optB88-vdW gives TiRu3O8 (C2/m) (-2% uniaxial strain along [001]) a density of states within about 0.4 eV of the Fermi level of 0.711 states/eV per atom, an energy relative to the unstrained cell of 0.937 meV/atom and a uniaxial stress, positive in tension of -1.383 GPa.

GFN1-xTB (tight binding) gives Mo3NbSe8 (Pmm2) a density of states within about 0.4 eV of the Fermi level of 0.319 states/eV per atom, a shear modulus (Hill average) of 20.69 GPa, a Young's modulus (Hill average) of 54.06 GPa and a Poisson's ratio (Hill average) of 0.306.

GGA-PBEsol gives TaHfPt2Te8 (P2/m) a density of states within about 0.4 eV of the Fermi level of 0.589 states/eV per atom.

r²SCAN gives HfTiRu2O8 (P2/m) (+2.4% uniaxial strain along [100]) (remark: doubtful: the average over energy may be far from the value at the Fermi level itself, and can even change the other way) a density of states within about 0.4 eV of the Fermi level of 0.629 states/eV per atom.

r²SCAN gives TiTa5Al2C4 (P3m1) (-2.4% uniaxial strain along [11-20]) a density of states within about 0.4 eV of the Fermi level of 0.254 states/eV per atom.

rev-vdW-DF2 gives Nb2W2S7Se (P3m1) (+3% uniaxial strain along [1-100], other dimensions held) (remark: doubtful) a density of states within about 0.4 eV of the Fermi level of 0.366 states/eV per atom.

r²SCAN gives Nb4TaVC2N4 (Cm) (+2% uniaxial strain along [100], other dimensions held) a density of states within about 0.4 eV of the Fermi level of 0.484 states/eV per atom, an energy relative to the unstrained cell of 6.917 meV/atom and a uniaxial stress, positive in tension of 10.42 GPa.

LDA gives HfCo3 (R-3m) a density of states within about 0.4 eV of the Fermi level of 1.520 states/eV per atom, a spin polarisation near the Fermi level of -49.57 % and a largest spin moment on one atom of 1.074 μB.